Q: What does MACE-MPA-0 (machine-learned potential) give for a (100) slab of PbTe2 (Pnnm) (9.2 Å thick layer)?
A: The surface energy is 0.2 J m⁻².

Task: estimate the rev-vdW-DF2 result for RuAg2O2F4 (C2/m) (remark: doubtful).
Answer: lattice parameter along the a axis 9.826 Å and cell parameter along the c axis 5.367 Å

Q: What does r2SCAN+D3(BJ) give for SnSi3S4Te4 (P1)?
A: The reciprocal of the direction-averaged inverse hole effective mass is 1.418 m_e, the median photon energy hν for optical transitions is 5.222 eV and the ΔH_mix relative to SiSTe (P21/c) and SnSTe (P21/c) is 1.861 meV per atom.

Q: What does HISS give for Cu2TeBr6 (R-3) (remark: doubtful)?
A: The conduction-band effective mass is 0.77 m_e.

Task: estimate the PBEsol result for a (110) film of La3Ag2Zn (about 11 Å thick ({110} on the underlying cubic axes)).
Answer: electronic DOS in a window of about ±0.2 eV centered on the Fermi energy 1.082 states/eV per atom

Task: estimate the optB88-vdW result for cubic CaSiO3 perovskite (Pm-3m).
Answer: calculated largest gap near EF 3.834 eV and calculated highest occupied to lowest unoccupied eigenvalue gap 3.834 eV

Task: estimate the r2SCAN result for a substitutional sodium impurity at the strontium site (NaSr) in SrFeB (P4/nmm) (1-in-8 replacement).
Answer: electronic DOS in a window of about ±0.4 eV centered on the Fermi energy 0.493 states/eV per atom, spin polarization P close to the Fermi level -32.17 %, cell spin magnetic moment 8.82 Bohr magnetons and maximum local spin moment 1.102 Bohr magnetons

Task: estimate the PET-OMat-S (machine-learned potential) result for TiFe3Al2 (P4/mmm).
Answer: bulk elastic modulus 160 GPa